DFT results

According to PBEsol (partly with r2SCAN force constants) + T-matrix and Boltzmann transport, Ge_Si in zinc-blende SiC (uncharged) (remark: the same calculation in r2SCAN missed its lab check; may not be converged in the phonon mesh) has a threshold defect concentration (lowering the lattice thermal conductivity at 300 K by 10%) of 4.9e+18 cm⁻³ and a threshold defect concentration (lowering the lattice thermal conductivity at 300 K by 50%) of 1e+20 cm⁻³.